{"formula": "B33 HfPt", "sg": "Cmcm", "xc": "r2SCAN", "elastic constant C44 [GPa]": 93.9, "elastic constant C55 [GPa]": 107, "elastic constant C66 [GPa]": 25.2}
{"formula": "VAu3Al", "sg": "P-1", "xc": "r2SCAN", "magnetization M [μ_B/atom]": 0.00}
{"formula": "Fe2RhSi", "sg": "P4mm", "xc": "r2SCAN", "Rh atomic magnetic moment μ(Rh) [μB]": 0.30, "Si atomic magnetic moment μ(Si) [μB]": -0.06}
{"formula": "CaTaSbO6", "sg": "P-31c", "xc": "r2SCAN", "incompressibility [GPa]": 109}
{"formula": "CsHS2O7", "sg": "P-1", "xc": "r2SCAN", "Cs-site V_zz [×10²¹ V/m²]": -3.13, "asymmetry parameter η of the Cs EFG tensor": 0.83, "magnitude of e²qQ/h at the Cs site [MHz]": 0.260, "max. NQR freq. (Cs) [MHz]": 0.052, "H-site V_zz [×10²¹ V/m²]": 2.34, "asymmetry parameter η of the H EFG tensor": 0.15}
{"formula": "RbAgAu2S2", "sg": "C2/m", "xc": "r2SCAN+rVV10", "3p-projected electron count per S site in the occupied bands": 4.8, "occupied S 3p band centre relative to the VBM [eV]": -3.50}
{"formula": "K3Cr11S18", "sg": "C2/m", "xc": "r2SCAN", "volume per atom [Å^3/atom]": 18.9}
{"formula": "SeI2", "sg": "Fd-3m", "xc": "HSE06", "computed band gap [eV]": 0.47}
{"formula": "TlNpWO6", "sg": "C2/m", "xc": "r2SCAN", "unsigned on-site spin magnetic moment (Np, w/ SOC) [μB]": 1.60, "total m_s (with SOC) [μB per formula unit]": 1.88}
{"formula": "C26H24Cd2N6O14", "sg": "P-1", "xc": "r2SCAN+rVV10", "K/G": 1.91, "longitudinal elastic wave velocity (v_l) [km s⁻¹]": 3.19, "transverse elastic wave velocity v_t [km s⁻¹]": 1.77, "Debye velocity [km s⁻¹]": 1.97, "θ_D [K]": 269, "minimum lattice thermal conductivity κ_min [W m-1 K-1]": 0.78}
{"formula": "Zr2NiGe", "sg": "P21/m", "xc": "r2SCAN", "zirconium 4d density of states at the Fermi energy per eV per zirconium atom": 1.02, "nickel 3d density of states at the Fermi energy per eV per nickel atom": 0.53, "germanium 4s density of states at the Fermi energy per eV per germanium atom": 0.017, "germanium 4p density of states at the Fermi energy per eV per germanium atom": 0.24}
{"formula": "Li2MnSiO4", "sg": "Pmn21", "xc": "r2SCAN+U", "magnetization M [μ_B/atom]": 0.00}
{"formula": "NdOs4B4", "sg": "P42/n", "xc": "r2SCAN", "neodymium 5d density of states at the Fermi energy per eV per neodymium atom": 0.31, "osmium 5d density of states at the Fermi energy per eV per osmium atom": 1.23, "boron 2p density of states at the Fermi energy per eV per boron atom": 0.19}
{"formula": "Ba2Pd4BiAs3", "sg": "P-4m2", "xc": "r2SCAN", "free-carrier plasma energy without interband screening [eV]": 3.58, "unscreened plasma energy (minimum over polarisation directions) [eV]": 1.77, "energy of the lowest-lying plasmon [eV]": 12.38, "localised surface plasmon Q factor (−ε_1/ε_2) for 633 nm light": 0.78, "solar absorptivity of the opaque material [%]": 43, "visible light transmission (VLT) through a 10 nm film [%]": 58}
{"formula": "SnAs2O7", "sg": "P21/c", "xc": "r2SCAN", "5s-projected electron count per Sn site in the occupied bands": 0.6, "occupied Sn 5s band centre relative to the VBM [eV]": -7.03, "5p-projected electron count per Sn site in the occupied bands": 0.9, "occupied Sn 5p band centre relative to the VBM [eV]": -4.45, "4s-projected electron count per As site in the occupied bands": 0.5, "occupied As 4s band centre relative to the VBM [eV]": -8.56}
{"formula": "CaPdAu2", "sg": "R-3m", "xc": "r2SCAN", "width of the hyperbolic region [eV]": 0.00, "interband ε_2 averaged over 800–2500 nm": 38}
{"formula": "Na2SrCdAs2", "sg": "Pmc21", "xc": "r2SCAN+rVV10", "4d-projected electron count per Cd site in the occupied bands": 10, "occupied Cd 4d band centre relative to the VBM [eV]": -8.63, "4s-projected electron count per As site in the occupied bands": 1.8, "occupied As 4s band centre relative to the VBM [eV]": -9.90, "4p-projected electron count per As site in the occupied bands": 4.8, "occupied As 4p band centre relative to the VBM [eV]": -1.57}
{"formula": "HfZr2CoCu2Al3", "sg": "Amm2", "xc": "r2SCAN", "5d-projected electron count per Hf site in the occupied bands": 3.1, "DOS-weighted average of E − E_F over occupied Hf 5d states [eV]": -2.02, "4d-projected electron count per Zr site in the occupied bands": 3.1, "DOS-weighted average of E − E_F over occupied Zr 4d states [eV]": -1.85, "3d-projected electron count per Co site in the occupied bands": 8.0, "DOS-weighted average of E − E_F over occupied Co 3d states [eV]": -1.61}
{"formula": "La3Pt8Al", "sg": "R3m", "xc": "r2SCAN", "mean atoms-in-molecules (AIM) basin volume for La [Å^3]": 19.7, "mean atoms-in-molecules (AIM) basin volume for Pt [Å^3]": 20.4, "mean atoms-in-molecules (AIM) basin volume for Al [Å^3]": 13.7}
{"formula": "Ba3Fe2AlO9", "sg": "P-3m1", "xc": "r2SCAN+U", "worst-axis ρ_0λ [×10⁻¹⁶ Ω m²]": 35.8, "charge-current spin polarization P_j [%]": -10}
{"formula": "Tl3Sc3NpSe8", "sg": "R-3m", "xc": "r2SCAN+rVV10", "magnetization M [μ_B/atom]": 0.00}
{"formula": "LaAgAu4", "sg": "F-43m", "xc": "r2SCAN", "electronic density of states N(E_F) with SO coupling [per eV per atom]": 0.49}
{"formula": "Pd4Cu3As", "sg": "I4/mmm", "xc": "r2SCAN", "absorptive part of the interband relative permittivity at 3 eV": 9.4, "absorptive part of the interband relative permittivity at 5 eV": 6.9}
{"formula": "YbPuGe2O7", "sg": "C2", "xc": "r2SCAN+U", "magnetization M [μ_B/atom]": 0.36}